DFT results

Task: estimate the DFT (r2SCAN) result for Ga₂GeNb₂Si [Pm].
Answer: incompressibility 152 GPa

Task: estimate the r²SCAN+rVV10 result for As₄Ba₃In₂ [C2/c].
Answer: incompressibility 41 GPa

Task: estimate the r²SCAN+U result for CrFeO₆Te [P4₂nm].
Answer: incompressibility 212 GPa

Q: What does DFT (r2SCAN) give for wurtz-kesterite copper zinc silicon sulfide?
A: The incompressibility is 86 GPa.

Task: estimate the DFT (r2SCAN) result for InLi₈O₆ [R3̄].
Answer: incompressibility 92 GPa

Task: estimate the DFT (r2SCAN) result for La₁₂NaO₂₄Sn₂V [P1].
Answer: incompressibility 106 GPa

Q: What does DFT (r2SCAN) give for BaN₂Ti [P3₁21]?
A: The incompressibility is 100 GPa.

Q: What does DFT (r2SCAN) give for CuLu [Cmcm]?
A: The incompressibility is 80 GPa.

Q: What does DFT (r2SCAN) give for AgAlMn₂ [P4/mmm]?
A: The incompressibility is 93 GPa.

Q: What does DFT (r2SCAN) give for AgN₂P [I4̄2d]?
A: The incompressibility is 198 GPa.

Task: estimate the DFT (r2SCAN) result for Co₉Ga₈Sn₂ [P4/mmm].
Answer: incompressibility 158 GPa

Q: What does DFT (r2SCAN) give for Hf24Os30Ga11 [I4/m]?
A: The incompressibility is 232 GPa.